| formula | system | functional | remark | E_sol(Nd), hexagonal Nd2O3 consumed, monoclinic HfO2 released [eV per Nd] | Δ(E_vac,near − E_vac,far) on doping (faces near to and far from the dopants) [eV] |
|---|---|---|---|---|---|
| vacuum-separated Hf0.5Zr0.5O2 (101) slab containing 6 cation planes and constructed from the tetragonal structure (space group P42/nmc) | hkl for a, b, c = 3.6, 3.6, 5.2 Å, Hf and Zr on alternating planes, no adsorbates, 2 Nd_Hf and 1 V_O in each 45 Å² surface cell, dopants in the first subsurface cation layer | r2SCAN on r2SCAN+rVV10 geometries | not checked against measurements; the doped film is only metastable | -0.639 | -1.29 |